First-principles data

Within GGA-PBEsol, the band of the twist of CH2 bonded to C and N (mixed with the wag of CH2 bonded to C and N; the higher in wavenumber of 2 such; one mode per cell) at the reacting site before the step O-H* + (O)2Hf(NEtMe)2* → (O)3Hf(NEtMe)* + HNEtMe (earlier: Hf(NEtMe)4 binds at O-H and loses NEtMe as HNEtMe, then the grafted group loses NEtMe as HNEtMe to another O-H) on a-SiO2 (4.1 OH/nm²) (supercell cross-section 1.5 nm²) (remark: not checked against measurements; one small patch, and a learned potential made the glass) is found to have an infrared intensity (per cell, field normal to the surface) of 0.3 km/mol.